{"formula": "monoclinic As₂Te₃ (arsenic telluride)", "sg": "C2/m", "case": "Pb substitutional on As (Pb_As) (next to 6 Te), on 1 of 12 sublattice sites", "xc": "LDA", "remark": "doubtful: it includes the strain energy of another functional's geometry", "substitution energy E_sub [eV]": 0.04}
{"formula": "tetragonal Nb₃Sb", "sg": "P4₂/mmc", "case": "Zr substitutional on Nb (Zr_Nb) (site 1 of 2), biaxial ε_∥ = -2.4% on (001), doping level 1/24", "xc": "LDA", "lattice parameter along the a axis [Å]": 5.078, "c [Å]": 5.322, "mean dopant-site bond length (CN = 14) [Å]": 3.019, "change in average atomic volume [%]": 0.457}
{"formula": "orthorhombic ScTaGaAl", "sg": "Pmm2", "case": "(110) slab, d_slab = 4.7 Å", "xc": "PBEsol", "specific surface energy [J m-2]": 1.60}
{"formula": "rhombohedral ordered PbS₀.₅Se₀.₅", "sg": "R-3m", "case": "neutral missing Se atom (v_Se), 52 atoms per supercell, pure elements as reference", "xc": "SevenNet-l3i5 (machine-learned potential)", "ΔE_f [eV]": 1.57}